Within r2SCANh, MgTe2O5 (C2/c) is found to have a calculated smallest direct gap of 3.777 eV.

TlPbGeO3F (P-6m2) (at 10 GPa) was studied in hybrid DFT (HSE06), where its calculated smallest direct gap equals 3.566 eV.

Within GW (G₀W₀@HSE06), Hf2Pt2GaBi (P-4m2) is found to have a calculated smallest direct gap of 0.808 eV.

Within DFT (LDA), C3HClTe3 (P2_1/c) is found to have a calculated smallest direct gap of 1.069 eV.

Al7P6Sb (Cm) (+1.5% uniaxial strain along [010]) was studied in BEEF-vdW, where its calculated smallest direct gap equals 0.891 eV.

Within AM05, Mg2Cd3SeTe4 (Cm) is found to have a calculated smallest direct gap of 1.258 eV.

Within B1WC, Ba2LaNbO6 (C2/m) (uniaxial [010] strain of +3%, laterally clamped) is found to have a calculated smallest direct gap of 4.514 eV.

Within DFT (PBEsol), Ga2InPAs2 (P3m1) (+3% biaxial strain in the (0001) plane) (remark: doubtful: the gap is so narrow that the bands may be crossed or inverted) is found to have a calculated smallest direct gap of 0.094 eV.